Within RPBE//rev-vdW-DF2, the loss of one H atom from adsorbed CH$_{3}$NCH to the Mo(321) surface, leaving CH$_{3}$NC* and H* is found to have an activation barrier from the adsorbed reactant of 0.58 eV.